First-principles data

decomposition of surface-bound MoO2I2 to surface-bound MoOI2 and O on Mo(110) with 10.7 coadsorbed H atoms per nm², cell cross-section 1.12 nm^2; r2SCAN+rVV10//rev-vdW-DF2 (remark: the same calculation in rev-vdW-DF2 missed its lab check on clean surfaces' barriers; it may split as it lands); forward barrier Ea,fwd, referenced to the adsorbed reactant: 0.21 eV
the reaction cyclo[CH2CH2CH2CH2CH2CH2CHCH]* → cyclo[CH2CH2CH2CHCH2CH2CHCH]* + H* on Al/Cu-terminated θ-CuAl2(101); optB88-vdW//rev-vdW-DF2 (remark: the same calculation in rev-vdW-DF2 missed its lab check); forward barrier Ea,fwd, referenced to the adsorbed reactant: 1.63 eV; transition-state energy relative to the gas-phase reactant: 0.85 eV
reaction Rh(CH2CHCHCH2)(Cp)* → Rh(CH2CHCHCH)(Cp)* + H* on Rh(111) precovered with 5.7 NH per nm², cell cross-section 1.57 nm^2; rev-vdW-DF2 (remark: this method missed its lab check on clean surfaces' barriers; an adsorbate's ring lies on the surface, and has nearly left its metal; an adsorbed state may be short-lived); forward barrier Ea,fwd, referenced to the adsorbed reactant: 0.84 eV
breakdown of CHCHCH already adsorbed on iridium (100) into C2H2* and CH*; rev-vdW-DF2 (remark: this method missed its lab check); forward barrier Ea,fwd, referenced to the adsorbed reactant: 0.96 eV
AlH3(N(CH3)3)(a) → AlH3(a) + N(CH3)3(a) over Ru (0001) at an O precoverage of 9.8 per nm², cell cross-section 1.02 nm^2; optB88-vdW//rev-vdW-DF2 (remark: the same calculation in rev-vdW-DF2 missed its lab check on clean surfaces' barriers; it may split as it lands; the barrier may be too high, as the path starts above the reactants' lowest state); forward barrier Ea,fwd, referenced to the adsorbed reactant: 1.53 eV
AlH(CH3)Cl* → Al(CH3)Cl* + H* on the Al-terminated Ni2Al3(10-11) surface; r2SCAN+rVV10//rev-vdW-DF2 (remark: the same calculation in rev-vdW-DF2 missed its lab check); forward barrier Ea,fwd, referenced to the adsorbed reactant: 0.53 eV; transition-state energy relative to the gas-phase reactant: -1.92 eV
reaction Ru(EtCp)2* → Ru(cyclo[C(CHCH3)CHCHCHCH])(EtCp)* + H* on Al-terminated RuAl(100) precovered with 2.5 CH3 per nm², cell cross-section 1.61 nm^2; rev-vdW-DF2 (remark: this method missed its lab check on clean surfaces' barriers); forward barrier Ea,fwd, referenced to the adsorbed reactant: 1.30 eV; difference in gas-referenced transition-state energy between the covered and clean surfaces (covered − clean): -0.20 eV
the reaction Al(CH3CH(CH2)CH3)2Cl* → Al(CH3CH(CH2)CH3)Cl* + CH3CH(CH2)CH3* on Al-terminated NiAl(100); optB88-vdW//rev-vdW-DF2 (remark: the same calculation in rev-vdW-DF2 missed its lab check); forward barrier Ea,fwd, referenced to the adsorbed reactant: 0.44 eV; transition-state energy relative to the gas-phase reactant: -1.97 eV
reaction CoCp(CO)2* → Co(cyclo[CCHCHCHCH])(CO)2* + H* on Si-terminated CoSi2(111) precovered with 8.1 Cl per nm², cell cross-section 1.49 nm^2; RPBE//rev-vdW-DF2 (remark: the surface itself rearranges; the layer rearranges into a higher form than its reference, and a lower one may exist; the reactant is unbound in this method, so this means little); forward barrier Ea,fwd, referenced to the adsorbed reactant: 3.90 eV
surface step SiH3N(CH3)2(ads) → N(CH3)2(ads) + SiH3(ads) on Co/Si-terminated CoSi(100) with a preadsorbed PF3 coverage of 4.3 nm⁻², cell cross-section 1.17 nm^2; r2SCAN+rVV10//rev-vdW-DF2 (remark: the same calculation in rev-vdW-DF2 missed its lab check on clean surfaces' barriers; an adsorbed state may be short-lived; only an estimate, as no saddle converged; the slab's lower magnetic state isn't used); forward barrier Ea,fwd, referenced to the adsorbed reactant: 1.88 eV
bond scission in Ti(CH3)Cl3* yielding Ti(CH2)Cl3* + H* on TiSi2(111) (Strukturbericht C54, Si-terminated, 8.8 preadsorbed Si* per nm²), cell cross-section 1.36 nm^2; r2SCAN+rVV10//rev-vdW-DF2 (remark: the same calculation in rev-vdW-DF2 missed its lab check on clean surfaces' barriers; only an estimate, as no saddle converged); forward barrier Ea,fwd, referenced to the adsorbed reactant: 0.99 eV; transition-state energy relative to the gas-phase reactant: 0.50 eV
the reaction CH4* → CH3* + H* on Ru/Si-terminated CsCl-type RuSi(110) precovered with 8.2 CH3 per nm², 0.97 nm² cell; rev-vdW-DF2 (remark: this method missed its lab check on clean surfaces' barriers; the surface itself rearranges; the barrier may be too high, as the path starts above the reactants' lowest state; the layer rearranges into a higher form than its reference, and a lower one may exist); forward barrier Ea,fwd, referenced to the adsorbed reactant: 1.99 eV